formula & space group & method & density of electronic states at εF [per eV per atom] \\
\hline
Sr2YSnO6 & P2_1/c, #14 & r2SCAN meta-GGA & 0.54 \\
Au2SnSb & P4/mmm, #123 & r2SCAN meta-GGA & 0.44 \\